## H-terminated Si(100)-(2×1) (one H per dimer atom), etch step (*O)2(*SiH)SiF + HF(g) + H2O(g) → (*O)(*SiH)SiF2 + *OH + H2O(g) (HF breaking the Si-O back bond, with H2O as the proton's relay; O inserted in two of its back bonds), 1.18 nm² cell
RPBE//r²SCAN+rVV10 results
remark: r2SCAN+rVV10 missed its lab check on barriers
forward barrier from the adsorbed state: 0.84 eV
transition-state energy minus the sum of the isolated reactant energies: 0.66 eV
reverse barrier from the adsorbed products: 0.81 eV

## monoclinic polymorph of ZrO$_2$ (space group P21/c), clamped to the polar phase's (101) plane at -3% biaxial strain, in its own lowest orientation
r²SCAN results
remark: not checked against measurements; the monoclinic phase is strongly distorted
theoretical bandgap: 4.69 eV

## ZrAl (Cmcm), randomly placed Al vacancies, 6.2 per 100 lattice sites, or 12% of the Al sites, atoms at rest, averaged over directions
PBEsol + Kubo-Greenwood results
remark: not checked against measurements; run without spin, though such a defect may be magnetic
residual resistivity ρ$_0$: 126 μΩ cm
ratio of residual resistivity ρ$_0$ to defect content: 20 μΩ cm per % of sites

## breakup of the free negative ion MoCl$_2$I⁻ into MoCl$_2$ and I⁻ fragments
ωB97M-V//ωB97X-D3(BJ) results
remark: not checked against measurements
0 K dissociation energy: 2.31 eV

## rutile SnO$_2$ (P4$_2$/mnm), Mg interstitial
HSE results
remark: a further charge may be stable; a lower state may be missing; this method missed its lab check
most positive stable charge state: 2 e
minimum stable charge state: 0.00 e

## gadolinium and tantalum co-doped Hf$_{0.5}$Zr$_{0.5}$O$_2$, monoclinic P21/c polymorph, 3.12% and 3.12% of cation sites respectively, stress-free, one quasi-random Hf15Zr15GdTaO64 cell
r²SCAN results
remark: not checked against measurements
shortest pseudocubic lattice parameter: 5.141 angstrom
length of the middle pseudocubic axis: 5.210 angstrom
pseudocubic long-axis length: 5.316 angstrom

## YNi$_{12}$B$_6$ (R$\bar{3}$m), r2SCAN structure
GGA-PBEsol results
resistivity–mean free path product for transport along a, constant-λ approximation: 14.6 ×10⁻¹⁶ Ω m²
c-axis ρ₀λ figure of merit in the constant-mean-free-path approximation: 12.2 ×10⁻¹⁶ Ω m²
resistivity × mean free path (constant MFP, based on direction-averaged conductivity): 13.7 ×10⁻¹⁶ Ω m²

## gaseous Co(SiH3)2Cp(CO)
ωB97X-D3(BJ) results
net dipole moment: 3.73 D

## RuAl (Pm$\bar{3}$m), (211) surface plane
r²SCAN+rVV10//rev-vdW-DF2 results
remark: not checked against measurements
surface energy per unit area: 3.04 J/m2

## gaseous Zr(N(CH3)2)3Cp
PBE0-D3(BJ) results
minimum centre–ligand Zr–N bond length: 2.053 angstrom
maximum Zr-N bond length (center to ligand): 2.066 angstrom
minimum centre–ligand Zr–C bond length: 2.528 angstrom
maximum Zr-C bond length (center to ligand): 2.577 angstrom
IAO charge on the central Zr: 1.36 e
Bader charge of the central Zr atom: 2.33 e

## Pt$_2$Al$_3$ (P$\bar{3}$m1), 0.2 at.% excess Pt
PBEsol + transition-state theory with r²SCAN vibrations results
remark: the same calculation in r2SCAN missed its lab check on diffusion in compounds; a lower path may exist
Arrhenius activation energy of the basal-plane mass-transport diffusion coefficient of Pt (not the tracer coefficient) at 300 °C: 2.19 eV
log10 of the mass-transport (not tracer) diffusion coefficient of Pt in cm²/s at 100 °C in the basal plane: -33.0
log10 of the mass-transport (not tracer) diffusion coefficient of Pt in cm²/s at 300 °C in the basal plane: -22.7
log10 of the mass-transport (not tracer) diffusion coefficient of Pt in cm²/s at 400 °C in the basal plane: -19.8

## beta-brass (CuZn) (Pm$\bar{3}$m)
TASK results
remark: not checked against measurements
resistivity–mean free path product, constant-λ approximation: 7.15 ×10⁻¹⁶ Ω m²

## reaction Rh(Cp)* + O* → Rh(cyclo[CCHCHCHCH])* + OH* on Rh(111)
harmonic transition-state theory on optB88-vdW//rev-vdW-DF2 results
remark: the same calculation in rev-vdW-DF2 missed its lab check on barriers
log10 of the forward rate constant in s⁻¹ at 200 °C, per site at unit coverages: -3.5
log10 of the forward rate constant in s⁻¹ at 300 °C, per site at unit coverages: -0.7
log10 of the forward rate constant in s⁻¹ at 400 °C, per site at unit coverages: 1.3
log10 k$_b$ (s⁻¹ per site, unit coverages) at 300 °C: 2.5

## amorphous In-Ga-Zn oxide (In:Ga:Zn = 2:1:1), O atom (bonded to 2 In and 1 Zn; 3.90 Å from the defect) at an O vacancy (charge 0; the missing O was bonded to 2 In, 1 Ga and 1 Zn; nearest metals Ga at 1.7 Å, In at 2.0 Å, In at 2.2 Å, Zn at 2.2 Å and Zn at 3.1 Å)
r²SCAN results
remark: such values missed their lab check; a learned potential made the glass; it may ionize in a larger cell
¹⁷O NMR quadrupolar coupling parameter C_Q: 5.38 MHz
asymmetry η$_Q$ of the quadrupole coupling tensor: 0.65

## TiN (Fm$\bar{3}$m), V_N–B complex, B next to 6 Ti
RPBE on rescaled r²SCAN geometries results
remark: not checked against measurements
binding energy of interstitial boron to the vacancy excluding ZPE (positive for attraction): 4.86 eV
zero-point-corrected vacancy binding energy E$_{bind}$ of interstitial B (ZPE from r2SCAN, positive when binding is favorable): 4.86 eV

## amorphous Ga-Zn-O with Ga:Zn = 1:2, O atom (bonded to 1 Ga and 2 Zn; 2.95 Å from the defect) at an O vacancy holding two H (charge +2; as one H on metal and a hydroxyl; the missing O was bonded to 2 Ga and 1 Zn; nearest metals Ga at 1.8 Å, Ga at 1.9 Å, Zn at 2.3 Å, Zn at 2.7 Å and Zn at 3.6 Å)
LAK on r²SCAN geometries results
remark: such values missed their lab check; a learned potential made the glass; the sign means little, as η is near 1
¹⁷O NMR quadrupolar coupling parameter C_Q: 4.41 MHz